compound; symmetry; case; method; crystallographic density Dx [g cm⁻³]; cohesive energy Ec [eV atom⁻¹]; Fermi-level density of states [per eV per atom]
In2Nb2Ti5B10; P3m1; without spin polarization; PBE; 6.03; 6.50; 0.24